DFT results

compound & symmetry & system & theory & remark & calculated widest gap near the Fermi level [eV] & net spin moment of the cell [μB] & largest spin moment on one atom [μB] \\
\hline
Al$_{3}$As$_{2}$Sb & P3m1 & Sn substituting for Sb, substituted fraction x = 1/4 & r2SCANh & doubtful & 0.588 & 0.000 & 0.000 \\